First-principles data

| crystal | case | functional | remark | initial-state chemical shift of the In 1s binding energy from its mean in the defect-free film [eV] | initial-state In 1s core-level shift (CLS) from the same atom's binding energy in the pristine structure [eV] |
|---|---|---|---|---|---|
| amorphous In-Ga-Zn oxide (In:Ga:Zn = 10:1:1) | In atom (bonded to 6 O; 3.81 Å from the defect) at interstitial H (charge +1; as a hydroxyl; nearest metals In at 2.4 Å, In at 2.6 Å, In at 2.7 Å, In at 2.8 Å and In at 3.1 Å) | r2SCAN | not checked against measurements; a learned potential made the glass; without the cell's charged background, about 0.2 eV higher per unit of positive charge; with the core hole its sign may differ | -0.36 | -0.02 |
| non-crystalline In-Ga oxide of metal composition In:Ga = 2:1 | In atom (bonded to 5 O; 3.61 Å from the defect) at an O vacancy (charge 0; the missing O was bonded to 1 In and 2 Ga; nearest metals In at 1.8 Å, Ga at 1.8 Å, Ga at 2.7 Å, Ga at 3.0 Å and In at 3.6 Å) | r2SCAN | not checked against measurements; a learned potential made the glass; the structure isn't a minimum in HSE06; it may ionize in a larger cell; with the core hole its sign may differ | -0.42 | 0.01 |
| non-crystalline In-Zn oxide of metal composition In:Zn = 5:1 | In atom (with a share of the trapped electrons; neighbours O at 2.09, 2.10, 2.12 and 2.22 Å; nearest metal In at 2.90 Å; 1.9 Å from the defect) at an O vacancy (charge 0; the missing O was bonded to 4 In; nearest metals In at 1.9 Å, In at 1.9 Å, In at 2.3 Å, In at 2.4 Å and In at 3.8 Å) | r2SCAN | not checked against measurements; a learned potential made the glass; it may ionize in a larger cell; with the core hole its sign may differ | 0.25 | 0.47 |